First-principles data

Q: What does DFT (r2SCAN) give for Sn2ZnNa6 (space group C2/m, No. 12) (remark: doubtful: it includes the strain energy of another functional's geometry)?
A: The formation energy is -0.23 eV per atom.

Q: What does DFT-PBEsol give for TiHfW2O8 (space group Pmma, No. 51) (2 + 2 superlattice)?
A: The density of states within about 0.4 eV of the Fermi level is 0.545 states/eV per atom.

Measurements on OsP2 (Pnnm) find a formation enthalpy of -33 kcal/mol, or -0.477 eV/atom (298 K).
Task: estimate the PET-OMat-S (machine-learned potential) result for marcasite-type OsP2 (space group Pnnm, No. 58).
Answer: formation energy -0.52 eV per atom

Task: estimate the MS2 result for a sheet of SbGaSe2Te.
Answer: calculated smallest direct gap 1.023 eV

Q: What does MACE-MPA-0 (machine-learned potential) give for Mn2Fe2Pt2CoNi (space group Pc) (2 + 2 superlattice)?
A: The formation energy is 0.01 eV per atom.

Q: What does rev-vdW-DF2 give for a sheet of MoS2 (two layers, parallel, S over a hollow) (remark: doubtful)?
A: The ionization potential is 5.55 eV.

Q: What does DFT (LDA) give for VSnS4 (space group P2/m)?
A: The density of states within about 0.4 eV of the Fermi level is 0.553 states/eV per atom, the spin polarisation near the Fermi level is 26.13 % and the largest spin moment on one atom is 0.488 μB.

Q: What does MACE-MPA-0 (machine-learned potential) give for CuLiAg2Ti4 (space group P4mm, No. 99) (1 + 1 superlattice)?
A: The elastic constant C44 is 38.60 GPa.

Q: What does DFT-PBE give for ZnCd3S2Se2 (space group Pm, No. 6)?
A: The mean electron effective mass is 0.09 electron masses.

Q: What does DFT (LDA) give for a sheet of InGaTe2?
A: The calculated band gap is 1.35 eV.

Q: What does rVV10 give for a sheet of ScGe2SbS5 (two layers, parallel, S over Sc)?
A: The binding energy of the two layers is 0.347 J/m².

Q: What does DFT (LDA) give for AlGa2InO6 (space group R3, No. 146) (remark: doubtful)?
A: The hole mass (harmonic mean over directions) is 1.587 m_e.

Q: What does DFT (LDA) give for a sheet of SnSeTe (two layers, parallel, Te over Te)?
A: The density of states within about 0.2 eV of the Fermi level is 0.334 states/eV per atom.

Task: estimate the PET-OMat-S (machine-learned potential) result for C15 HfV2 (space group Fd-3m).
Answer: formation energy 0.02 eV per atom

Task: estimate the DFT-PBEsol result for ZnPdTiHf (space group P4/mmm, No. 123) (4 + 4 superlattice).
Answer: density 10.16 g/cm³, mean distance to the nearest neighbour 2.750 Å, lattice constant a 3.257 Å, lattice constant c 24.55 Å, mean distance from Ti to its 14 nearest neighbours 2.894 Å and mean distance from Hf to its 14 nearest neighbours 3.008 Å

Q: What does DFT (LDA) give for Al2AsSb (space group R3m)?
A: The lattice constant a is 4.162 Å, the lattice constant c is 20.44 Å, the density is 4.072 g/cm³, the mean distance to the nearest neighbour is 2.502 Å and the mean distance from Sb to its 4 nearest neighbours is 2.609 Å.